Simulation summary

alpha-Ta | DFT (PBE) | electronic density of states near the Fermi level (within about 0.2 eV): 1.275 states/eV per atom | Fermi velocity averaged over the Fermi surface: 6.278 10⁵ m/s
RuCo2 (P-3m1) | PW91 (remark: not the ground state) | net magnetic moment μ: 0.86 Bohr magnetons per atom
V₂CrNaO₆ (Cmm2) | DFT (r2SCAN) | calculated gap between occupied and unoccupied bands at the sampled k-points (may overestimate the band gap, reported as 0 below 0.1 eV): 0.37 eV
Ga₃AlSb₄ (P4̄3m) | DFT (PBEsol) | atomic volume: 28.8 Å³/atom
GaAl2Sb3 (P3m1) | PET-MAD-S 1.6 (machine-learned potential) | isotropic shear modulus μ (Hill approximation): 26.64 GPa | isotropic Young's modulus in the Voigt–Reuss–Hill (VRH) scheme: 67.94 GPa | stiffness matrix element C11: 91.57 GPa | stiffness matrix element C12: 32.62 GPa | stiffness matrix element C13: 26.90 GPa | stiffness matrix element C33: 97.53 GPa
GeSi3 (R3m), +3% biaxial strain in the (0001) plane | GFN1-xTB (tight binding) | lowest zone-centre optic mode frequency (negative when imaginary): 79.85 cm-1
InZnNiSb (P3m1), (0001)-plane biaxial strain: +0.5% | DFT (PBE) | electronic density of states near the Fermi level (within about 0.2 eV): 0.396 states/eV per atom | Fermi velocity averaged over the Fermi surface: 7.670 10⁵ m/s | energy relative to the unstrained structure: 0.444 meV atom⁻¹ | direction-averaged in-plane stress σip (positive for tension): 0.734 GPa
MoWN₂ (P6₃/mmc), +3% [11̄00] uniaxial strain | DFT (LDA) | atomic volume: 9.9 Å³/atom
PtWS₄ (C2/m), pressurized to 3 GPa | hybrid DFT (HSE06) | calculated Eg^dir: 0.899 eV
BiKTe₂ (R3̄m), (0001)-plane biaxial strain: +0.8% | DFT (PBE) (remark: doubtful) | εs: 35.6
K₃SbBi₂O₉ (P4/mmm) | PET-OMat-S (machine-learned potential) | lowest zone-centre optic mode frequency (negative when imaginary): 61.13 cm-1
ZnCaO₂ (P6̄m2) | DFT (PBEsol) | stiffness matrix element C13: 68.87 GPa | stiffness matrix element C33: 217.6 GPa | stiffness matrix element C44: 62.78 GPa | ν_VRH: 0.356
WCaO₃ (Pm3̄m), pressurized to 6 GPa | DFT (r2SCAN) | a-axis lattice constant: 3.915 angstrom | mass density: 7.523 g/cm³ | average nearest-neighbor distance ⟨dNN⟩: 2.120 angstrom | minimum first-shell distance around O: 1.958 angstrom | longest center-to-vertex distance in the O coordination polyhedron: 1.958 angstrom | change in cell volume: -2.595 %
In2Ga2PAs3 (Pm) | PET-OMat-S (machine-learned potential) | atomic volume: 25.8 Å³/atom
NiCoSi₄ (R3̄m) | r²SCAN+rVV10 | calculated band gap Eg: 0.00 eV
rutile MgF₂ (P4₂/mnm), -0.8% [110] uniaxial strain | DFT (PBE) | εs: 5.4; vs observed: unstrained MgF2 (tetragonal, P42/mnm): static permittivity 5.165 (at 32.9 GHz)